DFT results

When Pd6InSb (space group P4/mmm) is calculated with DFT (PBEsol), the N(E) within ~0.4 eV of EF is 0.438 states/eV per atom.
When La2Nb25C27 (space group I4/mmm) (middle pair) is calculated with DFT (PBEsol), the N(E) within ~0.4 eV of EF is 0.389 states/eV per atom.
We ran DFT (PBEsol) on a neutral Sc vacancy (next to 1 Sb and 5 Te) in Sc4SbTe3 (space group Cmmm) (32-atom cell) and found that its N(E) within ~0.4 eV of EF is 0.574 states/eV per atom.
We ran r2SCAN+SOC on La13Zn2 (space group P-1, No. 2) and found that its N(E) within ~0.4 eV of EF is 1.325 states/eV per atom.
When a substitutional Sb impurity at the Cu site (Sb_Cu) in Ba2CuO3 (space group Immm, No. 71) (1-in-5 replacement) is calculated with HSE06 hybrid DFT (remark: doubtful: the average over energy may be far from the value at the Fermi level itself, and can even change the other way), the N(E) within ~0.4 eV of EF is 0.095 states/eV per atom.
We ran PBEsol+D3(BJ) on a substitutional Ge impurity at the Te site (Ge_Te) (6-fold site) in Bi2Te3-type In2Te3 (space group R-3m, No. 166) (1-in-21 replacement) and found that its N(E) within ~0.4 eV of EF is 0.464 states/eV per atom.
When a substitutional Al impurity at the Zn site (Al_Zn) in SrZnSn (space group P63/mmc, No. 194) (1-in-8 replacement) is calculated with DFT (PBEsol), the N(E) within ~0.4 eV of EF is 0.357 states/eV per atom.
We ran optB86b-vdW on a neutral Ag antisite on the Se site (Ag_Se) in Pd2AgSe4 (space group Fd-3m, No. 227) (56-atom host supercell) and found that its N(E) within ~0.4 eV of EF is 0.503 states/eV per atom.
We ran TPSS on MgIrGe (space group P-62m, No. 189) and found that its N(E) within ~0.4 eV of EF is 0.330 states/eV per atom.
We ran r2SCAN+rVV10 on a neutral Co vacancy in Ru2CoNi2Al5 (space group P4mm) (40-atom cell) and found that its N(E) within ~0.4 eV of EF is 0.393 states/eV per atom, its spin polarisation in the vicinity of the Fermi level is 3.68 %, its cell spin magnetic moment is 1.134 μ_B and its largest atomic spin magnetic moment is 0.781 μ_B.
We ran DFT (PBEsol) on a neutral vacancy on the Mo sublattice (V_Mo) in MoPtPdNi (space group P4mm, No. 99) (32-atom host supercell) and found that its N(E) within ~0.4 eV of EF is 0.954 states/eV per atom.
When a substitutional Au impurity at the Pd site (Au_Pd) (site 3 of 4) in Nb2PtPd9 (space group P4/mmm, No. 123) (1-in-18 replacement) is calculated with MS2, the N(E) within ~0.4 eV of EF is 0.580 states/eV per atom.
We ran r2SCAN-L on Ti5WRu6 (space group Immm, No. 71) and found that its N(E) within ~0.4 eV of EF is 0.776 states/eV per atom.
We ran MS-B86bl on a substitutional Pt impurity at the Al site (Pt_Al) in A15 Nb3Al (dopant: Pt, 6.25%) and found that its N(E) within ~0.4 eV of EF is 1.166 states/eV per atom.
We ran HSEsol on NbW2S3Te2Se (space group Cm, No. 8) and found that its N(E) within ~0.4 eV of EF is 0.247 states/eV per atom.
We ran optB88-vdW on Pt4Cu3Sn (space group I4/mmm) and found that its N(E) within ~0.4 eV of EF is 0.359 states/eV per atom.
We ran HSE06 hybrid DFT on La5Pb3C (space group P63/mcm) and found that its N(E) within ~0.4 eV of EF is 0.616 states/eV per atom.
When a substitutional Zr impurity at the Ti site (Zr_Ti) in Ti2Co3Ni (space group R-3m, No. 166) (1-in-8 replacement) is calculated with HSE06 hybrid DFT (remark: doubtful: the cell isn't fully relaxed), the N(E) within ~0.4 eV of EF is 0.502 states/eV per atom, the spin polarisation in the vicinity of the Fermi level is -16.30 %, the cell spin magnetic moment is 9.818 μ_B and the largest atomic spin magnetic moment is 1.971 μ_B.
We ran optB88-vdW on Li3PdGa2Al3 (space group P-62m, No. 189) and found that its N(E) within ~0.4 eV of EF is 0.296 states/eV per atom.
We ran DFT (PBEsol) on a neutral vacancy on the Cs sublattice (V_Cs) in Cs2TcBr4I2 (space group I4/mmm, No. 139) (36-atom host supercell) (remark: doubtful: a missing or small moment may come from starting with too little spin, or none) and found that its N(E) within ~0.4 eV of EF is 0.783 states/eV per atom.
We ran r2SCAN meta-GGA on a neutral Si antisite on the Pt site (Si_Pt) in Ca2PtSi (space group R3m, No. 160) (28-atom host supercell) and found that its N(E) within ~0.4 eV of EF is 0.592 states/eV per atom.
When a substitutional Lu impurity at the Y site (Lu_Y) (14-fold site) in Y5Ir3 (space group P63/mcm, No. 193) (1-in-20 replacement) is calculated with r2SCAN meta-GGA, the N(E) within ~0.4 eV of EF is 0.668 states/eV per atom.
When a substitutional Ga impurity at the Al site (Ga_Al) in Mg3ZnAl3 (space group P63/m, No. 176) (1-in-12 replacement) is calculated with DFT (PBEsol) (remark: doubtful), the N(E) within ~0.4 eV of EF is 0.374 states/eV per atom.
We ran r2SCAN meta-GGA on LaZrSi (space group P4/nmm) and found that its N(E) within ~0.4 eV of EF is 1.089 states/eV per atom.
We ran HSE06 hybrid DFT on a substitutional Sn impurity at the vanadium site (Sn_V) in A15 V3Pd (1-in-24 replacement) and found that its N(E) within ~0.4 eV of EF is 0.757 states/eV per atom.
When a neutral vacancy on the Au sublattice (V_Au) (site 1 of 4) in La3Au8Al3 (space group P-1, No. 2) (28-atom host supercell) is calculated with r2SCAN+SOC, the N(E) within ~0.4 eV of EF is 0.502 states/eV per atom.
When BaMgPdAl (space group R3m) is calculated with MS-PBEl, the N(E) within ~0.4 eV of EF is 0.708 states/eV per atom.
We ran r2SCAN+D3(BJ) on Nb2CSb (space group R-3m, No. 166) and found that its N(E) within ~0.4 eV of EF is 0.612 states/eV per atom.
We ran DFT-LDA on a substitutional Ag impurity at the Zn site (Ag_Zn) in MgZn2Al2 (space group I4/mmm, No. 139) (1-in-10 replacement) and found that its N(E) within ~0.4 eV of EF is 0.335 states/eV per atom.
We ran r2SCAN meta-GGA on FePd4Ni3 (space group C2/m) and found that its N(E) within ~0.4 eV of EF is 0.923 states/eV per atom, its spin polarisation in the vicinity of the Fermi level is -66.81 % and its largest atomic spin magnetic moment is 3.337 μ_B.
We ran HSE06 hybrid DFT on a substitutional Se impurity at the C site (Se_C) (next to 6 Zr) in Al4Zr2C5 (space group C2/m, No. 12) (1-in-15 replacement) and found that its N(E) within ~0.4 eV of EF is 0.098 states/eV per atom.
When a neutral Ru antisite on the Mg site (Ru_Mg) in MgRuO4 (space group Pnc2, No. 30) (24-atom host supercell) is calculated with HSE06 hybrid DFT, the N(E) within ~0.4 eV of EF is 0.286 states/eV per atom.